First-principles data

reaction Al(acac)Cl2* → Al(acac)Cl* + Cl* on Al/Cu-terminated θ-CuAl2(101), acac: acetylacetonate by harmonic transition-state theory on RPBE//rev-vdW-DF2 (remark: no saddle, as the path falls straight to the products) → common logarithm of the rate constant of the back reaction in s⁻¹ per site, at 300 °C and unit coverages 7.9, log10 of the fraction of gas-phase collisions with the surface that lead to reaction at 300 °C -13.3
α-cristobalite SiO2(101) surface with 4.9 single silanol groups per nm², band of the bend of OH bonded to Hf and Zr (mixed with the Zr-O stretch of OH bonded to Hf and Zr; the 3rd highest in wavenumber of 3 such; one mode per cell) at the reacting site after the step Zr-O-H* + HfCl4 → Zr-O-HfCl3* + HCl (earlier: ZrCl4 binds at O-H and loses Cl as HCl, then H2O replaces the grafted group's Cl with OH, releasing HCl (three times)), cell area 1.6 nm² by r²SCAN+rVV10 (remark: not checked against measurements; the product may have lower forms) → IR intensity per cell with the field normal to the surface 66 km/mol
bare NiSi(010), in the setting Pnma, whose b is the shortest axis, surface Ni atom (bonded to 4 Si, and to Cl of the adsorbate; 0.2 Å above the adsorbate-free surface's top heavy atom) beside intact adsorbed SiMe2Cl2, coverage 0.89 per nm² by RPBE ΔSCF on r²SCAN+rVV10 geometries (remark: its lab check passed, but had no case like this; the thin slab distorts; the surface is metastable, as it has a lower form; at best metastable, as a reacted form is lower) → Ni 2p3/2 chemical shift referenced to the substrate's own Ni 2p3/2 line -0.85 eV
intermediate of the gas-phase protolysis SiH(N(CH3)2)3 + HBr → SiHBr(N(CH3)2)2 + HN(CH3)2, S = 0, reacting bonds present: only the original Si-N and the newly formed H-N by ωB97X-D3(BJ) → Si-N internuclear distance for the bond broken in going from reactants to products 1.84 Å, Mayer bond order of the Si–N bond broken in the reaction 0.82, H-Br internuclear distance for the bond broken in going from reactants to products 1.95 Å, Mayer bond order of the H–Br bond broken in the reaction 0.49, Si–Br distance (bond formed in the reaction) 4.08 Å, Mayer bond order of the Si–Br bond formed in the reaction 0.04
reaction Cu(vtms)* → Cu* + vtms* on Cu(111), vtms: vinyltrimethylsilane, SiC5H12 by harmonic transition-state theory on RPBE//rev-vdW-DF2 (remark: DFT didn't follow the whole path) → base-10 logarithm of the forward reaction rate constant in s⁻¹ at 200 °C 0.9, base-10 logarithm of the forward reaction rate constant in s⁻¹ at 300 °C 3.1, base-10 logarithm of the forward reaction rate constant in s⁻¹ at 400 °C 4.6, common logarithm of the rate constant of the back reaction in s⁻¹ per site, at 300 °C and unit coverages 13.1
V_C near the interface of SiO2 on polar 4H-SiC surfaces (interface model 3), distance 0.7 Å into the 4H-SiC layer from interface 2, 4H-SiC C-face (000-1) / SiO2, site with 4 bonds to Si by TASK (remark: one site in one model; shallow levels aren't counted; the defect moves or rebonds away from this site; includes a wider rearrangement of the stack) → favoured charge state with the Fermi energy at the 4H-SiC VBM 2 e, defect charge state with the Fermi level at the conduction band edge of 4H-SiC 0.00 e
near-interface Si dangling bond with three Si back-bonds at HfO2/Si(001), 0.6 Å into the Si from interface 1, the upper (001) face of Si against HfO2, total charge 0, reaction: Si-H + H2O → Si-OH + H2 by r²SCAN+rVV10 + transition-state theory with a kT/h prefactor (remark: one path at one site in one model; not checked against measurements) → order of magnitude, log10(k/s⁻¹), of the forward rate with zero-point vibrational energy correction at 125 °C -7.1, order of magnitude, log10(k/s⁻¹), of the forward rate with zero-point vibrational energy correction at 400 °C 1.3, log10 kr (s⁻¹, ZPE-corrected, T = 125 °C) -6.4, log10 kr (s⁻¹, ZPE-corrected, T = 400 °C) 1.7
bare 4H-SiC(11-20), etch step ClF3(g) → ClF (near the surface, with no covalent bond to it) + 2 F (each on 1 Si) (ClF3 breaking its Cl-F bond), 1.07 nm² surface cell by r²SCAN+rVV10 (remark: its electronic state is in doubt) → zero-point correction to ΔEr, infinitely separated reactants to product 0.02 eV
diamond cubic Si [Fd-3m, cubic], germanium–chlorine defect pair (Ge_Si–Cl_i), M_tot = 0 μ_B at q = +1, M_tot = 1 μ_B at q = 0 by HISS (remark: the pair isn't bound at some charges; from an extrapolated curve; such values missed their lab check) → reorganisation energy λ for q = 0, starting at the q = +1 equilibrium geometry 0.12 eV, Huang-Rhys parameter for charge state 0, from the relaxed geometry of charge state +1 11
AlCTi2 [P6_3/mmc, hexagonal], germanium-on-titanium substitution by optB86b-vdW on r²SCAN geometries (remark: not checked against measurements) → Ge impurity formation energy, referenced to bulk Ge and bulk Ti 3.63 eV
gaseous V(NtBu)I3, name: (tert-butylimido)triiodovanadium by B2GP-PLYP-D3(BJ)//ωB97X-D3(BJ) (remark: not checked against measurements; the double hybrid and the other functionals disagree; spin-contaminated; probably a little low, as the bonds to iodine come out too short) → electron affinity at the fixed neutral geometry 1.36 eV, anion VDE 1.65 eV
clean Rh(111), Ru atom (bonded to 6 C, and to 4 Rh of the surface) of intact adsorbed RuCp2, surface concentration Γ = 1.01 nm⁻² by r²SCAN on r²SCAN+rVV10 geometries (remark: partly dissociated, with a bond stretched by over 18%; at best metastable, as a reacted form is lower) → ground-state q_Bader(Ru) 0.49 e, net Bader charge of the core-ionized ruthenium atom, core-hole charge included 0.14 e, number of electrons gained by the adsorbate on core-hole formation from Bader analysis, which overestimates the charge transfer 1.14
rs-GaN with 8.33 cation% Mg and 8.33 cation% Sn, fully relaxed, single Ga40Mg4Sn4N48 SQS by r²SCAN+rVV10 (remark: not checked against measurements) → a 4.255 Å
fluorinated (-111) surface of monoclinic ZrO2 with 18.0 F atoms per nm², reaction Zr* + 4 F* + CH3COOH(g) → Zr vacancy + ZrF3(CH3COO)(g) + HF(g) at a top Zr atom (originally bonded to 6 F; already out on the surface, 6.4 Å from its lattice site), rebuilt surface, 1.33 nm² simulation cell by HSE06-D3(BJ)//r²SCAN+rVV10 (remark: r2SCAN+rVV10 missed its lab check on which materials etch; the surface has many rebuilt forms, and lower ones may exist; the surface is metastable, as it has a lower form) → ΔE_overall per atom removed 2.57 eV
GaAlSb2 [P-4m2], Rh on Al's site, an ordered alloy by DD-RSH-CAM (remark: spin-orbit coupling matters here, and is left out; less sure for a partly filled d or f shell; a lower state may be missing) → (0/+) charge transition level above the VBM 0.25 eV, (0/+) charge transition level below the CBM 0.91 eV, (-/0) charge transition level above the VBM 0.51 eV, (-/0) charge transition level below the CBM 0.65 eV
extra H₂O molecule, whole or dissociated into two OH groups, in amorphous In-Ga oxide (In:Ga = 1:5), at a site beside a void where it rests at charge 0 as two hydroxyls, with O bonded to Ga at 1.97 Å, Ga at 2.12 Å, and O bonded to Ga at 1.93 Å, In at 2.17 Å by HSE06 (remark: a learned potential made the glass; not checked against measurements, and a related check on crystals missed; one site in one model) → energy of two hydroxyls relative to the intact molecule -0.16 eV
w-AlN, calcium–vacancy defect pair (Ca_Al–V_Al), M_tot = 1 μ_B at q = +1, M_tot = 0 μ_B at q = 0 by r2SCAN (remark: the same atoms are lower as another defect; such barriers missed their lab check, and real ones can be far lower) → classical hole trapping barrier from configuration-coordinate potential energy curves, defect charge 0 before capture 0.09 eV, nonradiative hole capture barrier in the Marcus approximation, charge state 0 before capture 0.06 eV
cyclo[CH(CH3)CH2CH2CH2CH2]* → cyclo[C(CH3)CH2CH2CH2CH2]* + H* on Hf/N-terminated HfN(100) by RPBE//rev-vdW-DF2 (remark: not checked against measurements) → reaction energy E_rxn, non-interacting separate adsorbates 0.09 eV
amorphous InGaO_x (In/Ga = 1/2), O atom (bonded to 3 Ga at 1.88 to 1.93 Å), undefected host, quenched structure no. 6 by r²SCAN with semicore states (remark: such values missed their lab check; a learned potential made the glass) → C_Q (e²qQ/h) of ¹⁷O 6.18 MHz
a-Si3N4 with F and NH (rearranged structure), one impact of a neutral 25 eV He atom, along the normal, straight-in line passing 1.77 Å from H (z = +0.7 Å) and 1.30 Å from N (z = 0), z from the top, slab at 0 K, when the projectile feels its largest force by HSE06 on r²SCAN geometries (remark: not checked against measurements; one trajectory, not a mean; a learned potential made the glass) → potential energy relative to the slab at rest and the projectile at infinity 13.75 eV
MgO [Fm-3m, cubic], oxygen interstitial, M_tot = 1 μ_B at q = +1, M_tot = 0 μ_B at q = 0 by HISS (remark: the carrier changes its orbital on the way; from an extrapolated curve; such barriers missed their lab check, and real ones can be far lower) → classical hole trapping barrier from configuration-coordinate potential energy curves, defect charge 0 before capture 0.05 eV
Nb2O5 (amorphous), reaction Nb-O + CH3OH → Nb-OCH3 + H-O of one molecule with one Nb-O bond, attack on Nb bonded to 6 O, cleaving one typical 2.15 Å bond to O that links 3 Nb, at 118° and 131° to that bond by r²SCAN on r²SCAN+rVV10 geometries (remark: not checked against measurements; a learned potential made the glass; other bonds change too; the search is unsure in glasses with a metal) → pre-reaction complex (PRC) formation energy from the free gas molecule and the empty glass host 0.76 eV
bare Al(111), ordered monolayer of the thiol C11H24S (R-SH → RS* + ½ H2, R = undecyl), 4.15 molecules per nm², 2 per cell by r²SCAN+rVV10 on rev-vdW-DF2 geometries (remark: this kind of calculation missed its lab check; such changes were mostly too negative; a thicker slab binds a little more weakly) → WF shift vs. uncoated substrate -0.91 eV
a-In–Ga–Zn–O with cation ratio In:Ga:Zn = 1:1:2, Ga atom (neighbours O at 1.83, 1.83, 1.83 and 1.93 Å; nearest metal Ga at 2.90 Å; 2.41 Å from the defect) at interstitial H (charge +1; as a hydroxyl; nearest metals Ga at 2.4 Å, Zn at 2.5 Å, Ga at 2.7 Å, Zn at 2.8 Å and In at 2.9 Å) by LAK on r²SCAN geometries (remark: such values missed their lab check; a learned potential made the glass) → C_Q (e²qQ/h) of ⁷¹Ga 18.3 MHz, asymmetry ηQ of the quadrupole coupling tensor 0.34
reaction Pt(CH3)3(Cp)* + O* → Pt(CH2)(CH3)2(Cp)* + OH* on Pt(111) by r²SCAN+rVV10//rev-vdW-DF2 (remark: this method puts whole depositions too far uphill; an adsorbate's ring lies on the surface, and has nearly left its metal) → reaction energy E_rxn, non-interacting separate adsorbates -1.79 eV
the reaction Si2H6* → 2 SiH3* on Si-terminated tetragonal MoSi2(112) precovered with 5.6 I per nm², 1.24 nm² cell by harmonic transition-state theory on optB88-vdW//rev-vdW-DF2 (remark: the same calculation in rev-vdW-DF2 missed its lab check on clean surfaces' barriers; the barrier may be far too high, as the path may not begin at the reactant's lowest pose; the surface itself rearranges; the layer rearranges into a higher form than its reference, and a lower one may exist; the search may have missed a lower arrangement of the layer) → log10 of the reactive sticking coefficient at 300 °C, neglecting site blocking by the layer -17.4
short-circuited Pt(001)/PbTiO3(001)/Pt(001) capacitor with a tetragonal P4mm film, thickness 17 cation planes, TiO2 ends, fcc Pt electrodes strained to the ferroelectric, ideal sharp monodomain model, complete Al replacement of the top interface's outermost cations, polarized toward the top, plane 1 at the interface P points away from by r²SCAN+rVV10 (remark: not checked against measurements) → cation–anion polar displacement along the film normal in cation plane 7 0.29 Å, cation–anion polar displacement along the film normal in cation plane 8 0.38 Å, cation–anion polar displacement along the film normal in cation plane 9 0.29 Å, cation–anion polar displacement along the film normal in cation plane 10 0.38 Å, cation–anion polar displacement along the film normal in cation plane 11 0.29 Å, cation–anion polar displacement along the film normal in cation plane 12 0.38 Å
exchange reaction SnH2(CH3)2(g) + SiH4(g) → SnH3(CH3)(g) + SiH3CH3(g) by PBE0-D3(BJ)//ωB97X-D3(BJ) (remark: not checked against measurements) → ΔH‡(298 K) relative to separated reactants on the singlet surface 248.4 kJ/mol
amorphous In-Ga-Zn oxide (In:Ga:Zn = 2:1:2), O atom (bonded to 2 In, 1 Ga and 1 Zn; 3.61 Å from the defect) at interstitial H (charge -1; as a hydroxyl; nearest metals Zn at 2.3 Å, Zn at 2.4 Å, In at 2.4 Å, Zn at 2.5 Å and Ga at 3.3 Å) by HSE06 on r²SCAN geometries (remark: such values missed their lab check; a learned potential made the glass; it may ionize in a larger cell; metals trap two of the electrons, and in HSE06 such forms are almost never as stable as charge +1) → C_Q (e²qQ/h) of ¹⁷O 3.37 MHz
amorphous InZnO_x (In/Zn = 1/1), O atom (bonded to 4 In; 2.89 Å from the defect) at an O vacancy (charge 0; the missing O was bonded to 4 In; nearest metals In at 1.4 Å, In at 2.0 Å, In at 2.4 Å, In at 2.5 Å and Zn at 3.3 Å) by r2SCAN (remark: not checked against measurements; a learned potential made the glass; with the core hole its sign may differ) → initial-state ΔBE(O 1s) vs. the O mean in the defect-free film 0.37 eV, O 1s binding energy shift in the initial-state approximation, relative to the same atom without the defect 0.24 eV
hydroxylated rutile SnO2(110), with 4.7 terminal OH and 4.7 bridging OH per nm², ordered monolayer of the aminosilane C10H17NSi (O-H* + R-SiMe2(NMe2) → O-SiMe2R* + HNMe2, R = phenyl), Γ = 3.11 molecules nm⁻², 2/cell by rev-vdW-DF2 (remark: sensitive to the slab's thickness) → mean number of surface anchoring bonds 1 per molecule, mean Si_ads–O_surf bond length 1.71 Å
an extra O atom in amorphous Ti60Ni40, in one cell, at the highest saddle of the easiest endless path, with nearby atoms Ti 1.90, Ni 1.97, Ti 1.99, Ti 2.07 Å away by r2SCAN (remark: a learned potential made the glass) → ν_imag of O, frozen host, lowest of three modes 123 cm-1, second-highest of the three vibrational frequencies of O in the frozen host 400 cm-1, vibrational frequency ν_max of O (highest of 3 modes, fixed host) 562 cm-1